Crystal; Space group; System; Theory; Remark; Result
an adlayer of OH on Si-terminated TaSi2(10-12); -; 1.53 nm² cell; rev-vdW-DF2; "the surface itself rearranges; may be far too high, as forms that rebuild the surface were set aside"; "work function at a coverage of 13.8 per nm² 3.98 eV; layer-averaged Bader charge of the adsorbates at a surface density of 13.8 nm⁻² -0.80 e; work function at a coverage of 17.7 per nm² 3.07 eV; layer-averaged Bader charge of the adsorbates at a surface density of 17.7 nm⁻² -0.81 e"
Os; P6₃/mmc; freestanding 0.41-nm-thick (11-20)-oriented thin film, number of atomic layers N = 3; RPBE on rescaled r2SCAN geometries; this method missed its lab check on elements' work functions; WF 4.60 eV
RhAl intermetallic; Pm-3m; free-standing [111] nanowire (d = 1.33 nm), 54 atoms/cell, cell formula Al₂₇Rh₂₇; RPBE on rescaled r2SCAN geometries; this method missed its lab check on elements' work functions; WF 4.48 eV
an adlayer of PF3 on Rh(211); -; 1.07 nm² cell; rev-vdW-DF2; a forced packing, past saturation; "work function at a coverage of 7.5 per nm² 5.89 eV; layer-averaged Bader charge of the adsorbates at a surface density of 7.5 nm⁻² 0.03 e"
Cl-adsorbed Cu(110) (θ = 11.2 Cl/nm², initially adsorbate-free surface); -; 0.72 nm^2 surface supercell; RPBE//r2SCAN+rVV10; "a rebuilt layer, which a real surface needn't reach; r2SCAN+rVV10 missed its lab check on level shifts"; "work function (WF) 5.78 eV; Δφ vs. the unmodified surface 1.48 eV"
NiAl intermetallic; Pm-3m; free-standing [100] nanowire (d = 0.46 nm), 4 atoms/cell, cell formula Al₂Ni₂; DFT (r2SCAN); "this method missed its lab check on elements' work functions; the relaxation wasn't fully converged; magnetic here, unlike the bulk, perhaps spuriously"; WF 4.12 eV
CoSi2; Fm-3m; free-standing 1.13 nm thick (110) film, 6 atomic layers; RPBE on rescaled r2SCAN geometries; this method missed its lab check on elements' work functions; WF 4.75 eV
Mo; Im-3m; freestanding 1.37-nm-thick (111)-oriented thin film, number of atomic layers N = 15; PBEsol on rescaled r2SCAN geometries; this method missed its lab check on elements' work functions; WF 4.10 eV
pseudomorphic Ti on bare TiN(111), ending in Ti; -; 1 monolayer; r2SCAN+rVV10; the slab's magnetism may be an artefact; "workfunction 4.05 eV; closest film–substrate contact to Ti, first film layer 2.86 Å; magnitude of the Hirshfeld spin moment per top-layer atom 1.58 Bohr magnetons; d-band center (ε_d) of the topmost layer relative to E_F 1.26 eV"
an adlayer of SiH3 on Mo/Si-terminated tetragonal MoSi2(110); -; 1.25 nm² cell; rev-vdW-DF2; -; "work function at a coverage of 4.0 per nm² 4.57 eV; layer-averaged Bader charge of the adsorbates at a surface density of 4.0 nm⁻² -0.17 e; work function at a coverage of 4.8 per nm² 4.45 eV; layer-averaged Bader charge of the adsorbates at a surface density of 4.8 nm⁻² -0.17 e; work function at a coverage of 5.6 per nm² 4.34 eV; layer-averaged Bader charge of the adsorbates at a surface density of 5.6 nm⁻² -0.17 e"
Cu grown pseudomorphically on Pt(110); -; 2-ML overlayer; r2SCAN+rVV10; the slab's magnetism may be an artefact; "workfunction 4.22 eV; closest film–substrate contact to Pt, first film layer 2.67 Å; first-layer Bader charge per atom 0.22 e; magnitude of the Hirshfeld spin moment per top-layer atom 0.02 Bohr magnetons; d-band center (ε_d) of the topmost layer relative to E_F -2.09 eV"
CH(ads) on TiN(100), mixed N–Ti termination; -; cell cross-section 1.07 nm^2; rev-vdW-DF2; -; "work function at a coverage of 0.9 per nm² 3.37 eV; layer-averaged Bader charge of the adsorbates at a surface density of 0.9 nm⁻² -0.28 e; work function at a coverage of 3.7 per nm² 3.69 eV; layer-averaged Bader charge of the adsorbates at a surface density of 3.7 nm⁻² -0.26 e; work function at a coverage of 5.6 per nm² 3.88 eV; layer-averaged Bader charge of the adsorbates at a surface density of 5.6 nm⁻² -0.28 e"